Computed values

gas-phase addition of NH$_{3}$ to CrO$_{2}$Cl$_{2}$ to form Cr(NH$_{2}$O)(OH)Cl$_{2}$ / r2SCAN-D4//ωB97X-D3(BJ) (remark: not checked against measurements; part of the path wasn't followed, so the barrier may be higher) / enthalpy of the activated complex at 298 K relative to the separated-reactant asymptote (triplet route, elementary step 2 of 2) 87.0 kJ/mol
aluminum nitride (AlN) (space group P6$_{3}$mc), cleavage fracture on a (10-10) plane decorated with Fe_Al substitutional defects, hexagonal wurtzite, iron sheet concentration 1.62 atoms per nm² or 1 for every 4 primitive 2D cells, uncharged cell, split between atomic planes spaced 1.79 Å, each surface exposing both Al and N / DFT (r2SCAN) / largest magnetic moment on any atom after complete rigid separation 3.77 μ_B
beta-silicon nitride, Mg$_\text{Si}$-Ti$_\text{Si}$ complex, total magnetic moment 0 μB for q = -2 and 1 μB for q = -3 / HISS (remark: the pair isn't bound at some charges; this method missed its lab check) / trap level E$_{t}$ − E$_{v}$ (2-/3-) 5.23 eV / trap depth E$_{c}$ − E$_{t}$ (2-/3-) 1.39 eV
(V_O + H) near the interface of polar-oriented GaN with overlying SiO$_{2}$, SiO$_{2}$/GaN interface #2 (N-polar, (000-1)), 1.4 Å on the amorphous SiO$_{2}$ side / hybrid DFT (HSE06) (remark: one site in one model; the passivant doesn't stay bonded at the defect) / net spin magnetic moment in charge state +1 0.00 μ_B / d(H–N), shortest bond of the H atom, q = +1 1.015 Å / Q(H) from IAO analysis, charge state +1 0.30 e